Computed values

We ran r2SCAN+rVV10 on Pb3ZrTi2O9 (space group Cmmm) (at 6 GPa) and found that its mean electron effective mass is 0.72 electron masses.